At the TASK level, tetragonal PbB₂S₄ (No. 97) (on the lattice of PbB2Se4) shows a hole conductivity effective mass (directional harmonic mean) of 0.620 mₑ.